Simulation summary

crystal, symmetry, functional, result
BaSrTeS, R3m, r2SCAN and r2SCAN+rVV10, maximum Pockels coefficient r_max 0.71 pm/V; maximum electro-optic figure of merit n³r 8.01 pm/V; maximum n³r/ε with ε along the applied field 0.70 pm/V
AgMg2InS4, Cm, DFT-r2SCAN, maximum Pockels coefficient r_max 2.57 pm/V; maximum electro-optic figure of merit n³r 28.1 pm/V; maximum n³r/ε with ε along the applied field 3.08 pm/V
ordered inverse spinel Mg2SnO4, P4_122, DFT-r2SCAN, maximum Pockels coefficient r_max 0.04 pm/V; maximum electro-optic figure of merit n³r 0.21 pm/V; maximum n³r/ε with ε along the applied field 0.03 pm/V
CsTbSiS4, P2_12_12_1, r2SCAN and r2SCAN+rVV10, maximum Pockels coefficient r_max 0.69 pm/V; maximum electro-optic figure of merit n³r 6.01 pm/V; maximum n³r/ε with ε along the applied field 0.64 pm/V
BiScIn2O6, R3, DFT-r2SCAN, maximum Pockels coefficient r_max 2.37 pm/V; maximum electro-optic figure of merit n³r 27.8 pm/V; maximum n³r/ε with ε along the applied field 1.15 pm/V
CsGeB3O7, Pna2_1, DFT-r2SCAN, maximum Pockels coefficient r_max 1.60 pm/V; maximum electro-optic figure of merit n³r 6.68 pm/V; maximum n³r/ε with ε along the applied field 1.25 pm/V
CdZn3Te4, P-43m, r2SCAN and r2SCAN+rVV10, maximum Pockels coefficient r_max 4.70 pm/V; maximum electro-optic figure of merit n³r 102 pm/V; maximum n³r/ε with ε along the applied field 9.73 pm/V; refractive index (RI) 2.789
La4As2O4S5, P1, DFT-r2SCAN, maximum Pockels coefficient r_max 6.75 pm/V; maximum electro-optic figure of merit n³r 92.9 pm/V; maximum n³r/ε with ε along the applied field 4.89 pm/V
α-quartz SiO2, P3221, DFT-r2SCAN, maximum Pockels coefficient r_max 0.30 pm/V; maximum electro-optic figure of merit n³r 1.11 pm/V; maximum n³r/ε with ε along the applied field 0.25 pm/V
LaMg2VN4, Pmn2_1, DFT-r2SCAN, maximum Pockels coefficient r_max 5.03 pm/V; maximum electro-optic figure of merit n³r 72.0 pm/V; maximum n³r/ε with ε along the applied field 4.32 pm/V
RbVO2(SO4), P2_12_12_1, DFT-r2SCAN, maximum Pockels coefficient r_max 0.52 pm/V; maximum electro-optic figure of merit n³r 2.95 pm/V; maximum n³r/ε with ε along the applied field 0.43 pm/V
PtSnO4, I41md, DFT-r2SCAN, maximum Pockels coefficient r_max 4.15 pm/V; maximum electro-optic figure of merit n³r 71.2 pm/V; maximum n³r/ε with ε along the applied field 6.29 pm/V